DFT results

HCO adsorbed on Mo(111)
functional: rev-vdW-DF2
shortest C–Mo bond length between adsorbate and surface: 2.10 Å
shortest H–Mo bond length between adsorbate and surface: 1.98 Å
shortest O–Mo bond length between adsorbate and surface: 2.07 Å
C-H bond length of the adsorbed species: 1.19 Å
C-O bond length of the adsorbed species: 1.31 Å